When MoI on N-precovered Mo(110) (10.7 N/nm²) (surface cell area 1.12 nm²) is calculated with rev-vdW-DF2 (remark: the layer rearranges into a lower form than its reference), the shortest bond from adsorbate Mo to surface Mo is 2.72 Å and the d(Mo–I) in the adsorbate is 2.62 Å.